First-principles data

SevenNet-0 (machine-learned potential) predicts that trigonal Co2MoRh [P3m1] has a G_VRH of 38.48 GPa, a Young's modulus (Voigt–Reuss–Hill average) of 107.8 GPa, a single-crystal elastic constant C11 of 271.3 GPa, a single-crystal elastic constant C12 of 225.0 GPa, a single-crystal elastic constant C13 of 95.17 GPa and a single-crystal elastic constant C33 of 279.0 GPa.
PBEsol predicts that hexagonal molybdenum phosphide [P6_3/mmc] (+3% isotropic strain within the (0001) plane) has a lowest optical phonon frequency at Γ (imaginary shown as negative) of 173.9 1/cm.
rev-vdW-DF2 predicts that orthorhombic Co2I2OSe [Pmm2] has a crystal density of 6.294 g cm⁻³, an avg. NN distance r_NN of 2.391 Å, a cell parameter a of 3.762 Å, a unit-cell parameter b of 3.783 Å, a cell length c of 8.650 Å and an average distance from the Co site to its first coordination shell of 2.218 Å.
PBEsol predicts that Fe2GaO4 [Imma] (-1% biaxial strain in the (100) plane) has a volume of 10.2 Å³ per atom.
PBE predicts that rhombohedral InN7Sc3Y3 [R3m] (uniaxial strain ε = +3% along [0001]) has a computed direct gap E_g,dir of 0.921 eV.
r2SCAN predicts that trigonal HfMo3N4 [P-3m1] (-3% isotropic strain within the (0001) plane) has an out-of-plane strain normal to (0001) of 1.766 %.
PET-OMat-S (machine-learned potential) predicts that KNaH2 [P4/mmm] (+1.5% shear strain between [110] and [001]) has a ΔE vs. the undeformed cell of 0.192 meV/atom and a τ of 0.209 GPa.
PBE predicts that rock-salt niobium nitride has a crystal density of 8.233 g cm⁻³, an avg. NN distance r_NN of 2.209 Å, a cell parameter a of 4.418 Å and a ⟨d⟩ from the Nb site to its 6 NNs of 2.209 Å. When it is measured, the density is 8.47 g/cm³ (δ, cubic, B1 (rock-salt), calculated from X-ray lattice constants) and a = 4.39 Å (cubic, 298 K).